| formula | space group | system | functional | avg. NN distance rNN [Å] | slab thickness between the outermost nuclei [Å] | shortest nearest-neighbor distance [Å] |
|---|---|---|---|---|---|---|
| CaAu2Al | #62 | (100)-oriented surface, 3.7 Å film | r²SCAN | 2.678 | 2.236 | 2.568 |